According to DFT (r2SCAN), zeta-Ta4C3 has a bulk elastic modulus of 303 GPa.

At the DFT (r2SCAN) level, Sc3AlO [Pm-3m] shows a bulk elastic modulus of 109 GPa.

At the DFT (r2SCAN) level, ordered Hf0.2Ti0.8C [I4/mmm] shows a bulk elastic modulus of 254 GPa.

At the DFT (r2SCAN) level, YNi2Si2 [I4/mmm] shows a bulk elastic modulus of 146 GPa.

According to DFT (r2SCAN), Hf5Al4 [P63/mcm] has a bulk elastic modulus of 117 GPa.

At the DFT (r2SCAN) level, Zn4BeSi2O8(O2) [P21] shows a bulk elastic modulus of 112 GPa.

According to DFT (r2SCAN), LaY2BiTa2O12 [P2/c] has a bulk elastic modulus of 146 GPa.

At the DFT (r2SCAN) level, MnFe3Co2Rh2 [Pn-3m] shows a bulk elastic modulus of 197 GPa.

According to DFT (r2SCAN), MnFe5Rh2 [Pn-3m] has a bulk elastic modulus of 156 GPa.

According to DFT (r2SCAN), Hf6PtAlSb [P-6] has a bulk elastic modulus of 134 GPa.

According to DFT (r2SCAN), Ba2PbTiO6 [Fm-3m] has a bulk elastic modulus of 151 GPa.

At the DFT (r2SCAN) level, Ta4CN [P-3m1] shows a bulk elastic modulus of 281 GPa.

At the r2SCAN+rVV10 level, TeO3 [R-3c] shows a bulk elastic modulus of 118 GPa.

At the DFT (r2SCAN) level, ThHf6ZrO16 [P-42m] shows a bulk elastic modulus of 180 GPa.

According to DFT (r2SCAN), SrPtIn2 [Cmcm] has a bulk elastic modulus of 60 GPa.

At the DFT (r2SCAN) level, CaGaGeN3 [Cc] shows a bulk elastic modulus of 159 GPa.

At the DFT (r2SCAN) level, Mg6CdZnO8 [P4/mmm] shows a bulk elastic modulus of 165 GPa.

According to DFT (r2SCAN), Li2HfO3 [C2/c] has a bulk elastic modulus of 115 GPa.

At the DFT (r2SCAN) level, YPd2O4 [I41/a] shows a bulk elastic modulus of 175 GPa.

According to DFT (r2SCAN), VW4B3 [I4/mcm] has a bulk elastic modulus of 341 GPa.

At the DFT (r2SCAN) level, YGa2 [P42/mmc] shows a bulk elastic modulus of 84 GPa.

According to DFT (r2SCAN), Pa2HfSiN2 [P63/mmc] has a bulk elastic modulus of 168 GPa.

At the DFT (r2SCAN) level, PrHS [P63/mmc] shows a bulk elastic modulus of 87 GPa.

According to DFT (PBEsol), ScTi3V4W4B8C4 [Amm2] has a bulk elastic modulus of 289 GPa.